Simulation summary

Within ωB97M-V//r²SCAN+rVV10, the reaction O-H* + SiMe2(NMe2)2 → O-SiMe2(NMe2)* + HNMe2 (first ligand exchange) on α-cristobalite SiO2(101) with 4.9 single silanols per nm² (1.63 nm² cell) (remark: r2SCAN+rVV10 missed its lab check on barriers; a higher saddle may lie on the way) is found to have a surface reaction barrier from the adsorbed reactant, E_act of 0.44 eV and an ETS relative to separated reactants of -0.53 eV.
Within ωB97M-V//r²SCAN+rVV10, the reaction PCl3 → PCl2* + Cl* (opening one of the surface's Si-Si bonds) on H-terminated Si(100)-(2×1), one H per surface dimer atom (cell footprint 1.18 nm²) (remark: r2SCAN+rVV10 missed its lab check on barriers) is found to have an ETS − EIS, with the adsorbed state as initial state (IS) of 1.76 eV and an ETS relative to the separated reactants of 1.37 eV.